Computed values

## MoF3 [R-3c, no. 167]
r²SCAN results
ΔHf: -2.60 eV/atom

## defect chalcopyrite HgGa2Se4
PBEsol, with HSE06's band energies results
acoustic phonon contribution to electron resistivity (to the nearest 5%): 0.00 %
electron momentum relaxation time: 51 fs
mobility of electrons along the most favourable axis, calculated with full matrix elements: 610 cm2/V·s
magnitude of the Seebeck coefficient at an electron concentration of 10¹⁸ cm⁻³ in that model: 240 μV/K
m*_DOS (electrons, HSE06 bands): 0.15 mₑ
basal-plane electron mobility (tetragonal, trigonal or hexagonal crystal): 610 cm2/V·s

## Sc2GeO5 [C2/c]
r²SCAN results
rigidity modulus: 67 GPa
Young modulus: 176.5 GPa

## Nb3NiSi3 [C2/m]
r²SCAN results
density: 6.89 g/cm3
energy above the convex hull of competing phases: 41 meV per atom
cohesion energy: 6.10 eV/atom
DOS(EF): 0.49 per eV per atom